Calculated properties

When ScGaN2 (space group P2/m) is calculated with GGA-PBEsol, the formation energy from the elements is -1.11 eV atom⁻¹.
When HfSnGe2O8 (space group Cm) is calculated with r²SCAN (remark: doubtful: it includes the strain energy of another functional's geometry), the formation energy from the elements is -2.29 eV atom⁻¹.
We ran rev-vdW-DF2 on a nanosheet of LiSbO2 (space group P4mm, no. 99) (1 ML) and found that its formation energy from the elements is -1.62 eV atom⁻¹.
We ran r²SCAN+D3(BJ) on GaAl2PAs2 (space group P3m1) (remark: doubtful: it includes the strain energy of another functional's geometry) and found that its formation energy from the elements is -0.58 eV atom⁻¹.
We ran r²SCAN on Y2Sc2AlInN6 (space group Cm, no. 8) and found that its formation energy from the elements is -1.51 eV atom⁻¹.
When the strontium europium silicide SrEuSi4 (space group I-4m2, no. 119) is calculated with GGA-PBEsol, the formation energy from the elements is -0.53 eV atom⁻¹.
We ran MACE-MPA-0+D3(BJ) (machine-learned potential) on orthorhombic ZnGeN2 (space group Pna21, no. 33) and found that its formation energy from the elements is -0.34 eV atom⁻¹.
When WMoS3Se (space group Pm) is calculated with SevenNet-l3i5 (machine-learned potential) (remark: doubtful: it includes the strain energy of another functional's geometry), the formation energy from the elements is -0.77 eV atom⁻¹.
When the mercury indium gallium selenide Hg2In3GaSe8 (space group C2, no. 5) is calculated with r²SCAN, the formation energy from the elements is -0.59 eV atom⁻¹.
When Ba3SrO2I4 (space group Cm) is calculated with GGA-PBE, the formation energy from the elements is -2.25 eV atom⁻¹.
When the barium strontium titanium oxide BaSrTi2O6 (space group I4mm, no. 107) is calculated with PW91, the formation energy from the elements is -3.29 eV atom⁻¹.
We ran TPSS on the calcium magnesium oxide Ca3MgO4 (space group Pm-3m, no. 221) (remark: doubtful: it includes the strain energy of another functional's geometry) and found that its formation energy from the elements is -2.87 eV atom⁻¹.
When ordered MgSe0.75Te0.25 (space group Cm, no. 8) is calculated with SevenNet-l3i5+D3(BJ) (machine-learned potential), the formation energy from the elements is -1.11 eV atom⁻¹.
We ran PBE+D3 on Ba2Ag2PBi (space group P-6m2) (remark: doubtful: it includes the strain energy of another functional's geometry) and found that its formation energy from the elements is -0.65 eV atom⁻¹.
When the yttrium silver telluride YAgTe2 (space group P-421m, no. 113) is calculated with PET-OMAD-S (machine-learned potential), the formation energy from the elements is -0.91 eV atom⁻¹.
When the cesium lithium chloride Cs2LiCl3 (space group Cmcm, no. 63) is calculated with PBE+D3 (remark: doubtful: it includes the strain energy of another functional's geometry), the formation energy from the elements is -2.11 eV atom⁻¹.